| Compound | System | Functional | Remark | net GPC (Ru, 100 °C) [atoms/nm²] | net GPC (Ru, 200 °C) [atoms/nm²] |
|---|---|---|---|---|---|
| two-step thermal ALD of Ru on Ru(10-11) with a (DMPD)(EtCp)Ru half-cycle followed by the HCOOH half-cycle | doses: 10 Pa for 2 s then 100 Pa for 10 s, with 5 s purges, dmpd: 2,4-dimethylpentadienyl | a mean-field microkinetic model on optB88-vdW//rev-vdW-DF2 (worse than guessing on published processes) | this model missed its lab check; the model has no sink for the precursor's carbon, so any that stays limits growth; no growth of Ru, with solid C favoured; that may be false, as this functional puts deposition too far uphill | 0.00 | 0.00 |